DFT results

According to DFT-r2SCAN, a random alloy of AgAl0.733Sc0.267O2 in R-3m has a mean nearest-neighbour Al–O distance of 1.93 Å and a mean nearest-neighbour Sc–O distance of 2.09 Å.

According to DFT-r2SCAN, the (211) surface of CeCd in #123 (top layer CeCd, then CeCd) has a work function of 3.06 eV.

According to DFT-r2SCAN, the (10-1) surface of Ta3S5 in #1 (top layer a half layer of Ta, then 5 S) has a mean surface excess energy per unit area of 0.72 J m⁻² and a tensile surface stress averaged over both faces and all in-plane directions of -0.6 N/m.

At the DFT-r2SCAN level, vanadium interstitial migration in Y3Al5O12 in #230 (garnet, net charge +4, unpaired electrons: 1) (remark: In r2SCAN a form with the displaced host atom further from the guest, or the host further rearranged, lies up to 0.2 eV below the lowest compact form) shows a migration barrier for 3D diffusion of 1.05 eV.

According to DFT-r2SCAN, a substitutionally disordered alloy of Mg0.125Zn0.875Al2O4 in #227 has a ΔEf of -2.94 eV per atom.

At the DD-RSH-CAM level, a vacancy on the tellurium sublattice in Ag2In2TeSe3 in #5 (remark: further charges may be stable) shows a (0/+2) thermodynamic transition level above the valence band edge of 0.40 eV and a (0/+2) thermodynamic transition level below the conduction band edge of 0.86 eV.

At the DFT-r2SCAN level, the (100) surface of Sc5RuAl4 in #123 (top layer 5 Sc, then RuAl4) shows a work function of 3.29 eV.

At the DFT-r2SCAN level, the (110) surface of MnN in #216 (top layer MnN, then MnN) shows a perpendicular relaxation of the outermost manganese atoms away from the slab's central plane of -0.20 Å and a perpendicular relaxation of the outermost nitrogen atoms away from the slab's central plane of 0.02 Å.

According to DD-RSH-CAM, a native bismuth interstitial in Bi6ZnO7(PO4)2 in #5 (remark: further charges may be stable) has a (+2/+3) thermodynamic transition level above the valence band edge of 3.04 eV, a (+2/+3) thermodynamic transition level below the conduction band edge of 1.94 eV, a (+1/+2) thermodynamic transition level above the valence band edge of 3.66 eV and a (+1/+2) thermodynamic transition level below the conduction band edge of 1.32 eV.

According to r2SCAN with HSE06 band edges, Al on Ge's site in GeSi3 in P-4m2 (in the growth that favours it most) has a charge-state 0 formation energy (EF at the VB maximum) of 1.16 eV and a charge-state -1 formation energy (EF at the VB maximum) of 1.18 eV.

According to r2SCAN+rVV10 with HSE06 band edges, a native tellurium interstitial in CaAgSbTe3 in #11 (at the allowed chemical potentials that minimize its formation energy) has a charge-state +2 formation energy (EF at the VB maximum) of 0.32 eV, a charge-state +1 formation energy (EF at the VB maximum) of 0.84 eV, a charge-state 0 formation energy (EF at the VB maximum) of 1.38 eV, a charge-state -1 formation energy (EF at the VB maximum) of 2.40 eV and a charge-state -2 formation energy (EF at the VB maximum) of 3.14 eV.

According to DFT-r2SCAN, the (31-1) surface of Ca2Zr3O8 in #12 (top layer O, then O and ZrO, from the bulk band edges) has a valence band maximum below the vacuum level of 6.78 eV.

At the r2SCAN with HSE06 band edges level, interstitial Hf in cubic Hf3N4 in I-43d (in equilibrium with the phases into which the crystal would decompose) (remark: further charges may be stable) shows a charge-state +4 formation energy (EF at the VB maximum) of 10.60 eV, a charge-state +3 formation energy (EF at the VB maximum) of 11.80 eV, a charge-state +2 formation energy (EF at the VB maximum) of 12.37 eV, a charge-state +1 formation energy (EF at the VB maximum) of 14.17 eV, a charge-state 0 formation energy (EF at the VB maximum) of 16.07 eV and a charge-state -1 formation energy (EF at the VB maximum) of 17.89 eV.

At the DFT-r2SCAN level, a random alloy of Ru0.233Fe0.767Si in Pm-3m shows a V/N of 10.8 Å³/atom.

According to DFT-r2SCAN, He migration by the interstitial mechanism in HfO2 (monoclinic, charge 0) (remark: this method missed its lab check) has a migration barrier in the (1 0 0) plane of 1.74 eV.

At the r2SCAN with HSE06 band edges level, a vacancy on the oxygen sublattice in GeSi2O6 in #15 (8f site, fractional coordinates 0.11, 0.12, 0.55) (remark: further charges may be stable) shows a (0/+2) thermodynamic transition level above the valence band edge of 2.30 eV and a (0/+2) thermodynamic transition level below the conduction band edge of 4.33 eV.

At the r2SCAN with HSE06 band edges level, Ga on Ag's site in Ag2Ga2SeS3 in C2 (in the growth that favours it most) shows a charge-state +2 formation energy (EF at the VB maximum) of -1.06 eV and a charge-state 0 formation energy (EF at the VB maximum) of 1.48 eV.

According to DFT-HSE06, the (111) surface of pyrite FeS2 in Pa-3 (ending in 3 S over S, from the bulk band edges) has a valence band maximum below the vacuum level of 7.43 eV.

According to r2SCAN+rVV10 with HSE06 band edges, selenium-site fluorine in ordered Mg0.5Hg0.5Se in #115 (at the allowed chemical potentials that minimize its formation energy) has a formation energy with the Fermi level at midgap of 0.85 eV.

According to DFT-r2SCAN, the (100) surface of BaMg4Zn in #51 (top layer Mg, then BaMgZn) has a work function of 3.13 eV.

According to DFT-r2SCAN, the (100) surface of W6Fe6C in #227 (top layer 2 Fe, then 2 Fe and W and, on the other side, top layer 2 Fe, then W) has a mean surface excess energy per unit area of 2.84 J m⁻² and a tensile surface stress averaged over both faces and all in-plane directions of 3.7 N/m.

At the r2SCAN+rVV10 level, the (010) surface of Sr3Pd2Sb4 in C2/m (ending in Sr3Pd2Sb4 over Sr3Pd2Sb4) shows a mean tensile surface stress (τ11 + τ22)/2 of -0.1 N/m.

According to DFT-r2SCAN, the (0001) surface of Ru2B3 in #194 (top layer a half layer of B, then Ru, B and B) has a surface energy of 3.73 J m⁻².

According to r2SCAN with HSE06 band edges, magnesium-site europium in Mg6SeS5 in #12 (Wyckoff position 8j (0.24, 0.33, 0.75)) has a PL band width W(300 K) for electron capture by the +1 state of 0.35 eV.